DFT results

Within r2SCAN, Sc7GeS5 (space group Cmcm, No. 63) (remark: metallic, and in good metals electrons carry most of the heat) is found to have a Pugh's ductility index (B/G) of 1.83, a v_l of 6.77 km s⁻¹, a shear wave velocity of 3.81 km s⁻¹, an average sound velocity of 4.24 km s⁻¹, a Debye temperature θ_D of 476 K and an amorphous limit of the lattice thermal conductivity of 1.1 W/(m K).